DFT results

Formula  Space group  System  Theory  Remark  Result
CuInGa3  P21/m  -  MS1  -  N(E) within ~0.2 eV of EF 0.321 states/eV per atom
rhombohedral MgPbS2  R-3m  -  DFT (PBEsol)  without LO-TO splitting  highest phonon wavenumber at q = 0 (without LO–TO splitting) 260 1/cm
rhombohedral MgZrO3  R-3  Li(Mg) center, on 1 of 8 sublattice sites  HSE06 hybrid DFT  doubtful: the cell isn't fully relaxed  calculated largest spacing between adjacent energy levels near the Fermi level 5.791 eV; calculated gap between the highest occupied and lowest unoccupied levels 0.000 eV; total spin moment per cell 1 μB; maximum spin magnetic moment on a single atom 0.242 μB
orthorhombic Ca2AgSi3  Fmmm  -  DFT-LDA  -  N(E) within ~0.4 eV of EF 0.249 states/eV per atom
tetragonal Co5Pt4Ni4  I4/m  (110) facet, thickness t = 13.0 Å  r2SCAN meta-GGA  -  workfunction 4.47 eV
cubic ordered Al0.25In0.75As  P-43m  -  r2SCAN meta-GGA  -  lattice parameter along the a axis 5.994 Å
rhombohedral BaRh2Sb  R-3m  (11-20) facet, thickness t = 4.5 Å  r2SCAN meta-GGA  -  calculated band gap 0.00 eV
tetragonal Ba5Ge2Bi  I4/mcm  -  r2SCAN meta-GGA  -  lattice parameter along the a axis 8.886 Å; c 16.28 Å